Computed values

r²SCAN-D4//ωB97X-D3(BJ) predicts that e⁻ + S2F10 → [SF5]⁻ + SF5 (DEA, gas phase) (parent molecule: disulfur decafluoride) (remark: not checked against measurements) has a thermochemical onset at 0 K of -2.50 eV.

B2GP-PLYP-D3(BJ)//ωB97X-D3(BJ) gives the electron-attachment-induced fragmentation of vapor-phase SiCl2I2 into SiCl2I⁻ and neutral I (remark: not checked against measurements) a thermochemical onset at 0 K of -0.01 eV.

ωB97M-V//ωB97X-D3(BJ) gives the gas-phase dissociative ionization e⁻ + AsH(NMe2) → AsH⁺ + NMe2 + 2 e⁻ (remark: not checked against measurements) a thermochemical onset at 0 K of 11.78 eV.

B2GP-PLYP-D3(BJ)//ωB97X-D3(BJ) gives the gas-phase dissociative electron attachment e⁻ + Si(OH)3(OEt) → Si(OH)2(OEt) + OH⁻ (remark: not checked against measurements) a thermochemical onset at 0 K of 4.08 eV.

B2GP-PLYP-D3(BJ)//ωB97X-D3(BJ) gives the gas-phase dissociative ionization e⁻ + SbHMe2 → SbMe2⁺ + H + 2 e⁻ (remark: not checked against measurements) a thermochemical onset at 0 K of 10.20 eV.

ωB97M-V//ωB97X-D3(BJ) gives the gas-phase dissociative ionization e⁻ + Ti(NCO)(OMe)3 → Ti(NCO)(OMe)2⁺ + OCH3 + 2 e⁻ (remark: not checked against measurements) a thermochemical onset at 0 K of 11.22 eV.

r²SCAN-D4//ωB97X-D3(BJ) predicts that the gas-phase dissociative ionization e⁻ + ZrCp2Cl → ZrCpCl⁺ + Cp + 2 e⁻ (remark: not checked against measurements) has a thermochemical onset at 0 K of 10.70 eV.

CCSD(T)//ωB97X-D3(BJ) gives the gas-phase reaction e + GeBrI → GeI + Br⁺ + 2e (remark: not checked against measurements) a thermochemical onset at 0 K of 14.96 eV.

CCSD(T)//ωB97X-D3(BJ) predicts that the gas-phase reaction e + CCl3Br → CCl3 + Br⁺ + 2e has a thermochemical onset at 0 K of 13.93 eV.

ωB97M-V//ωB97X-D3(BJ) predicts that the gas-phase dissociative ionization e⁻ + SiF(OMe) → SiF + OCH3⁺ (rearranged) + 2 e⁻ (remark: not checked against measurements) has a thermochemical onset at 0 K of 12.17 eV.

ωB97M-V//ωB97X-D3(BJ) predicts that the electron-impact fragmentation of TiFCl gas into the cation TiF⁺ and the atomic anion Cl⁻ (remark: not checked against measurements) has a thermochemical onset at 0 K of 8.21 eV.

B2GP-PLYP-D3(BJ)//ωB97X-D3(BJ) predicts that the electron-attachment-induced fragmentation of vapor-phase RhCl(NH2) into Rh(NH2)⁻ and neutral Cl (remark: not checked against measurements; a ground state's spin is unsure) has a thermochemical onset at 0 K of 2.74 eV.

r²SCAN-D4//ωB97X-D3(BJ) predicts that the gas-phase reaction e + ReS3 → ReS2 + S⁺ + 2e (remark: not checked against measurements) has a thermochemical onset at 0 K of 15.52 eV.

PBE0-D3(BJ)//ωB97X-D3(BJ) gives the gas-phase ion-pair formation e⁻ + 1,3-C4F6 → CF2CFCCF2⁺ + F⁻ + e⁻ (parent molecule: hexafluoro-1,3-butadiene) (remark: not checked against measurements) a thermochemical onset at 0 K of 9.63 eV.

PBE0-D3(BJ)//ωB97X-D3(BJ) predicts that the gas-phase dissociative ionization e⁻ + SnMe2(NH2)2 → SnMe2(NH2) + NH2⁺ + 2 e⁻ (remark: not checked against measurements) has a thermochemical onset at 0 K of 14.17 eV.

CCSD(T)//ωB97X-D3(BJ) predicts that the gas-phase dissociative electron attachment e⁻ + CFClBrI → CClBrI + F⁻ (remark: not checked against measurements) has a thermochemical onset at 0 K of 1.02 eV.

B2GP-PLYP-D3(BJ)//ωB97X-D3(BJ) gives the gas-phase dissociative electron attachment e⁻ + SnMe3(OAc) → SnMe2(OAc) + CH3⁻ (remark: not checked against measurements) a thermochemical onset at 0 K of 2.97 eV.

r²SCAN-D4//ωB97X-D3(BJ) gives the gas-phase dissociative ionization e⁻ + AlH3(SMe2) → AlH3⁺ + Me2S + 2 e⁻ (remark: not checked against measurements) a thermochemical onset at 0 K of 11.15 eV.

PBE0-D3(BJ)//ωB97X-D3(BJ) gives the gas-phase ion-pair formation e⁻ + InMe(nBu) → InMe⁻ + nBu⁺ (rearranged) + e⁻ (remark: not checked against measurements) a thermochemical onset at 0 K of 7.74 eV.

CCSD(T)//ωB97X-D3(BJ) predicts that the electron-attachment-induced fragmentation of vapor-phase WHCl4 into WHCl3⁻ and neutral Cl (remark: not checked against measurements) has a thermochemical onset at 0 K of 0.95 eV.

CCSD(T)//ωB97X-D3(BJ) gives the gas-phase dissociative electron attachment e⁻ + CHClBrI → CHClI + Br⁻ (remark: not checked against measurements) a thermochemical onset at 0 K of -0.78 eV.

r²SCAN-D4//ωB97X-D3(BJ) predicts that the gas-phase dissociative ionization e⁻ + TiCl3(OEt) → TiCl3 + OEt⁺ (rearranged) + 2 e⁻ (remark: not checked against measurements) has a thermochemical onset at 0 K of 10.61 eV.

B2GP-PLYP-D3(BJ)//ωB97X-D3(BJ) gives the gas-phase dissociative electron attachment e⁻ + InCl2(OPh) → InCl2 + OPh⁻ (remark: not checked against measurements) a thermochemical onset at 0 K of 0.02 eV.

B2GP-PLYP-D3(BJ)//ωB97X-D3(BJ) gives the gas-phase dissociative ionization e⁻ + AgCl(PH3) → AgCl + PH3⁺ + 2 e⁻ (remark: not checked against measurements) a thermochemical onset at 0 K of 11.11 eV.